Calculated properties

We ran DFT (r2SCAN) on an O atom (bonded to 3 In and 1 Ga; 3.80 Å from the defect) at interstitial H (charge -1; as a hydroxyl; nearest metals Ga at 2.3 Å, Zn at 2.5 Å, Ga at 2.6 Å, In at 2.8 Å and In at 2.8 Å) in amorphous oxide with a metal composition of In:Ga:Zn = 3:2:1 (remark: not checked against measurements; a learned potential made the glass; metals trap two of the electrons, and in HSE06 such forms are almost never as stable as charge +1; includes a lasting rearrangement of the glass; without the cell's charged background, about 0.2 eV higher per unit of positive charge; with the core hole its sign may differ) and found that its initial-state O 1s core-level shift (CLS) from the mean O binding energy in the defect-free film is 0.22 eV and its O 1s binding energy shift in the initial-state approximation, relative to the same atom without the defect is 0.15 eV.
When an O atom (bonded to 4 In; 2.66 Å from the defect) at an O vacancy holding two H (charge 0; as two H on metals; the missing O was bonded to 4 In; nearest metals In at 2.1 Å, In at 2.4 Å, In at 2.7 Å, In at 2.8 Å and In at 3.5 Å) in glassy In2O3 is calculated with DFT (r2SCAN) (remark: not checked against measurements; a learned potential made the glass; includes a lasting rearrangement of the glass; with the core hole its sign may differ), the initial-state O 1s core-level shift (CLS) from the mean O binding energy in the defect-free film is 0.97 eV and the O 1s binding energy shift in the initial-state approximation, relative to the same atom without the defect is -0.14 eV.
When an O atom (bonded to 1 In and 3 Zn; 3.75 Å from the defect) at an O vacancy holding one H (charge +1; as H on metal; the missing O was bonded to 1 In and 2 Zn; nearest metals Zn at 1.8 Å, Zn at 1.9 Å, In at 2.8 Å, Zn at 2.8 Å and Zn at 3.3 Å) in amorphous oxide with a metal composition of In:Ga:Zn = 1:1:2 is calculated with DFT (r2SCAN) (remark: not checked against measurements; a learned potential made the glass; without the cell's charged background, about 0.2 eV higher per unit of positive charge; with the core hole its sign may differ), the initial-state O 1s core-level shift (CLS) from the mean O binding energy in the defect-free film is 0.69 eV and the O 1s binding energy shift in the initial-state approximation, relative to the same atom without the defect is 0.20 eV.
We ran DFT (r2SCAN) on an O atom (bonded to 2 In and 1 Ga; 2.72 Å from the defect) at interstitial H (charge -1; as a hydroxyl; nearest metals In at 2.4 Å, In at 2.4 Å, In at 2.5 Å, In at 2.9 Å and Ga at 3.0 Å) in amorphous oxide with a metal composition of In:Ga:Zn = 4:1:1 (remark: not checked against measurements; a learned potential made the glass; metals trap two of the electrons, and in HSE06 such forms are almost never as stable as charge +1; includes a lasting rearrangement of the glass; without the cell's charged background, about 0.2 eV higher per unit of positive charge; with the core hole its sign may differ) and found that its initial-state O 1s core-level shift (CLS) from the mean O binding energy in the defect-free film is 0.26 eV and its O 1s binding energy shift in the initial-state approximation, relative to the same atom without the defect is -0.15 eV.